According to transition-state theory on optB88-vdW//r2SCAN+rVV10, (1-ethyl-1,4-cyclohexadiene)(ethylbenzene)ruthenium adsorbed on a full inhibitor layer of 3-hexyne (bound by hexyne → C6H9* + ½ H2; 2.8 per nm²), less one molecule per cell, on bare TiN(100) (1.78 nm² cell, gas at 10 Pa) (remark: not checked against measurements; with estimated vibrations) has a log10 of the equilibrium fractional coverage by the intact molecule, ignoring reactions (250 °C) of -4.3. At the r2SCAN level, P substituting for Al at the (101)[010] symmetric tilt grain boundary in θ-CuAl2 (one solute atom per 0.92 nm²) (remark: not checked against measurements; a lower structure of the clean boundary exists) shows a Rice-Wang change in the work of separation per solute atom (negative if embrittling) (solute at its most stable site on either fracture surface) of -0.68 eV, a change in the work of separation per area (solute at its most stable site on either fracture surface) of -0.12 J/m² and a free-surface segregation energy from a substitutional site in bulk CuAl2 (negative if bound) (solute at its most stable site on either fracture surface) of -0.93 eV. According to transition-state theory on HSE06-D3(BJ)//r2SCAN+rVV10, methoxytrimethylsilane adsorbed on methylated amorphous SiO2 (a model of SiOCH), with 2.8 Si-CH3 and 1.4 OH per nm² (1.45 nm² cell, gas at 10 Pa) (remark: not checked against measurements; one patch of a glass that a learned potential made; the slab may have a lower form) has a log10 of the equilibrium fractional coverage by the intact molecule, ignoring reactions (250 °C) of -5.5. At the optB88-vdW//rev-vdW-DF2 level, the reaction COH* → OH* + C* on Si-terminated Mo3Si(110) (remark: the same calculation in rev-vdW-DF2 missed its lab check) shows an activation barrier from the adsorbed reactant of 0.77 eV. According to ωB97X-D3(BJ), gaseous SiMe3(NHtBu) (name: (tert-butylamino)trimethylsilane) has a Si-C distance (center to ligand) of 1.878 Å, a Si-N distance of 1.731 Å, a smallest C-Si-C angle of 108 degrees, a largest C-Si-C angle of 109 degrees, a smallest C-Si-N angle of 105 degrees and a largest C-Si-N angle of 114 degrees. At the HSE06 level, an O vacancy with added F near the interface of amorphous Al2O3 on amorphous SiO2 (0.6 Å into the amorphous Al2O3 from interface 1) (remark: one site in one model; not checked against measurements) shows a binding energy (positive if bound) relative to a free F atom (charge 0 before and after) of 3.93 eV. At the B2GP-PLYP-D3(BJ)//ωB97X-D3(BJ) level, the OH⁻ + TaF₂ fragmentation channel in DEA to gaseous TaF₂(OH) (remark: not checked against measurements; a ground state's spin is unsure) shows a thermochemical threshold energy at 0 K of 3.90 eV. At the r2SCAN on HSE06 geometries level, Ge replacing Si adjacent to a C monovacancy in 4H-silicon carbide (P6₃mc) (4H polytype, charge -1, spin 1/2, on the hexagonal site of C and the hexagonal site of Si, about C1 symmetry, nucleus: Si with 4 C at 1.88 to 1.90 Å, 3.09 Å from the atom with the most spin) (remark: the isotropic part lacks core polarization) shows an isotropic ²⁹Si hyperfine coupling a of -33.9 MHz and an axial ²⁹Si hyperfine coupling b (A∥ = a + 2b) of -3.23 MHz. At the B3LYP-D4/C-PCM level, the second transition state in the aqueous cleavage of the Si-N bond of SiF3-NH2 (a cluster model of silicon nitride) by acid hydrolysis with H3O⁺ (3 further explicit waters, etchant at 1 mol/L, associative path; at this point: H transfer) shows a Si-N distance (bond to the leaving group) of 1.762 Å and a magnitude of the imaginary frequency of 831 cm-1. At the HSE06 level, polar orthorhombic (Pca21) Hf0.5Zr0.5O2 with Se on 3.12% of the anion sites (cell and ions relaxed to zero stress, single Hf₁₆Zr₁₆O₆₂Se₂ SQS cell, single-domain state, 1 along the long axis, 3 along P measured from the fluorite phase) (remark: not checked against measurements) shows an elastic constant C44 of 60 GPa, an elastic constant C55 of 82 GPa and an elastic constant C66 of 122 GPa. At the PBE0-D3(BJ)//ωB97X-D3(BJ) level, e + AlH(NiPr₂) → H + Al(NiPr₂)+ + 2e (dissociative ionization, gas phase) (remark: not checked against measurements) shows a thermochemical threshold energy at 0 K of 9.02 eV. At the HSE06 on r2SCAN geometries level, a Ga atom (neighbours O at 1.80, 1.83, 1.88 and 1.89 Å; nearest metal Ga at 3.05 Å; 4.66 Å from the defect) at an O vacancy (charge +1; the missing O was bonded to 3 Ga; nearest metals Ga at 1.8 Å, Ga at 1.8 Å, Ga at 2.1 Å, Ga at 3.6 Å and Ga at 3.7 Å) in amorphous In-Ga oxide (In:Ga = 1:5) (remark: a learned potential made the glass; this form is never the stable one in HSE06) shows a net s spin on the atom (in its PAW sphere) of 0.004 electrons, a net p spin on the atom (in its PAW sphere) of 0.003 electrons and a net d spin on the atom (in its PAW sphere) of 0.001 electrons. According to HSE06 on r2SCAN geometries, an In atom (bonded to 6 O; 3.83 Å from the defect) at interstitial H (charge -1; as a hydroxyl; nearest metals In at 2.5 Å, Ga at 2.6 Å, In at 2.8 Å, In at 2.8 Å and Zn at 2.9 Å) in low-density amorphous structure of InGaZnO₄ at 5.53 grams per cubic centimetre (remark: such values missed their lab check, which had only other elements; a learned potential made the glass; it may ionize in a larger cell; metals trap two of the electrons, and in HSE06 such forms are almost never as stable as charge +1) has a quadrupole coupling C_Q of ¹¹⁵In of -191 MHz. According to RPBE ΔSCF on r2SCAN+rVV10 geometries, a surface Co atom (bonded to H and 9 Co; level with the adsorbate-free surface's top heavy atom; one of 2 alike) beside reacted RuCp2 (split into C10H9Ru (on Co) and H (on Co)) on clean (0001) surface of cobalt (coverage 1.19 × 10¹⁴ cm⁻²) (remark: its lab check passed, but had no case like this; its calibration, in a metal, may not carry over; other products may be lower; about the mean of a spin-split line) has a core-level Co 2p3/2 binding energy (from the Fermi level, calibrated to one measured line) of 778.14 eV. At the rev-vdW-DF2//r2SCAN+rVV10 level, an inhibitor layer of pyrrole (bound by pyrrole + OH* → C4H4N* + H2O) on amorphous HfO2 with 6.7 OH per nm² (1.19 nm² cell) (remark: r2SCAN+rVV10 missed its lab check on layers' densities and losses; one patch of a glass that a learned potential made; the full layer is unfavourable at 200 °C and 100 Pa) shows a saturation coverage (until sites run out or further molecules gain over 0.5 eV less than the first) of 3.3 molecules per nm². According to transition-state theory on ωB97M-V//r2SCAN+rVV10, bis(cyclopentadienyl)ruthenium adsorbed on amorphous Si₃N₄, surface groups: 4.3 NH₂/nm² + 4.3 NH/nm² (supercell area of 1.16 nm²) (remark: not checked against measurements; one patch of a glass that a learned potential made; the slab has a lower form) has a Arrhenius activation energy of molecular desorption (250 °C) of 0.78 eV, a log10 of the rate constant of molecular desorption in s⁻¹ (150 °C) of 7.2, a log10 of the rate constant of molecular desorption in s⁻¹ (250 °C) of 9.0, a log10 of the rate constant of molecular desorption in s⁻¹ (350 °C) of 10.2 and a log10 of the rate constant of molecular desorption in s⁻¹ (450 °C) of 11.0. According to ωB97M-V/SMD//B3LYP-D4 with 12 explicit outer waters, [Sb(HPO₄)(OH)₂(H₂O)]⁻(aq) (seesaw, singlet, ligand bound by 1 phosphoryl O, protonated at phosphoryl O; ligand, in any protonation state: phosphate) has a total intrinsic atomic orbital charge on the outer waters of -0.39 e. According to r2SCAN+rVV10, a gain peak (mostly the umbrella of CH3 bonded to Si) in the infrared difference spectrum (after less before, reacting groups only, field normal to the surface, 20 cm-1 line width) of the step O-H* + SiMe3(NMe2) → O-SiMe3* + HNMe2 on Si(100)-(2×1) with 0.5 ML OH and 0.5 ML H (one of each on every dimer, OH all on one side of the row) (simulation cell of 1.2 nm²) (remark: not checked against measurements; this method's intensities are noisy on Si and Ge, and weak ones by twofold or more; the product may have lower forms) has an infrared intensity gained (per cell, as that of one line of the same height) of 15 km/mol. At the DD-RSH-CAM level, N on Se's site in 2H-WSe2 (P63/mmc) (remark: may be too deep; this method missed its lab check) shows a transition level above valence band (0/-1) of 0.49 eV and a transition level below conduction band (0/-1) of 1.02 eV. According to PBE0-D3(BJ)//ωB97X-D3(BJ), the gas-phase ion-pair dissociation e⁻ + LaFCl₂ → LaFCl⁺ + Cl⁻ + e⁻ (remark: not checked against measurements) has a thermochemical threshold energy at 0 K of 7.55 eV. At the HSE06 on r2SCAN+rVV10 geometries level, Zn-Ta co-doped h-BN-like GaN (16.7% Zn, 8.33% Ta of cation sites), constrained to be planar (zero external stress, random alloy modelled by one Ga₃₆Zn₈Ta₄N₄₈ SQS) (remark: not checked against measurements) shows an energy relative to the wurtzite phase of 375.0 meV per formula unit. According to DD-r2SCAN, Na replacing Ga in β-gallium oxide (ground-state configuration in each charge state) (remark: not checked against measurements) has a relaxation volume (charge -2, Fermi level at the valence band top) of 8.9 Å³, a relaxation volume (charge -2, Fermi level at the conduction band bottom) of -5.4 Å³, a slope of the formation energy with tensile biaxial strain in the (001) plane (charge -2, Fermi level at the valence band top) of -176 meV/% and a slope of the formation energy with tensile strain under uniaxial stress along [100] (charge -2, Fermi level at the valence band top) of -30 meV/%. At the rev-vdW-DF2 level, I transfer to the surface (SiI₂* → SiI* + I*) on the Si-terminated C54-TiSi₂(111) slab with a preadsorbed Si adlayer of 17.6 atoms nm⁻² (A = 1.36 nm²) (remark: this method missed its lab check on clean surfaces' barriers; the surface itself rearranges; the layer rearranges into a lower form than its reference; the layer has a lower arrangement that the search missed; the search may have missed a lower arrangement of the layer) shows an activation barrier from the adsorbed reactant of 0.50 eV and a reverse activation barrier from the separately adsorbed products of 1.01 eV. At the LAK + Landauer transport level, interstitial O at an asymmetric Σ75 (3 4̄ 0)/(2 1̄1 10) GB in fcc Cu, 52.2° (MLIP stability rank 87/96 (rank 1 most stable), solute coverage 1.04 atoms/nm²) (remark: the same calculation in r2SCAN missed its lab check on pure metals' clean boundaries) shows a specific resistance added to the clean boundary's of 0.113 fΩ m², a specific resistance of 0.315 fΩ m², a mean electron reflection probability of 26.9 % and a Landauer conductance per area of 0.8531 ×10¹⁵ S/m².